With r2SCAN molecular dynamics, we obtain for the recoil ejection of Hf from the surface of reconstructed m-HfO₂(001) with S_O substitutions at 8.5 nm⁻², introduced after reconstruction of the bare surface (kick along the outward normal to the Hf atom, which has 2 Hf-O and 4 Hf-S bonds to the surface and lies 1.38 Å below the highest atom, 1.06 nm² cell at 0 K, one trajectory after a recoil of 14.1 eV, the departing fragment being the kicked atoms with any ligands that hung on them, less any that have broken away) (remark: may be off, as the trajectory didn't conserve energy well) a greatest force pulling the departing fragment back of 6.34 eV/Å and a rise of the departing fragment at the peak restoring force of 3.84 Å.